{"formula": "TlCu(SO4)(OH)", "sg": "P21/m", "xc": "r2SCAN+rVV10", "me* (5° from c*) [mₑ]": 18, "me* along b [mₑ]": 42}
{"formula": "CaMn2O4", "sg": "Pbcm", "xc": "r2SCAN+U", "electron DOS effective mass [mₑ]": 2.6, "effective density of states at the conduction band edge at 300 K [per cm³]": 1e+20, "E(next same-spin CB) − E(lowest CB) [eV]": 0.02, "mh [mₑ]": 3.3, "hole DOS mass mdh [mₑ]": 3.6, "effective DOS Nv (T = 300 K) [per cm³]": 1.7e+20}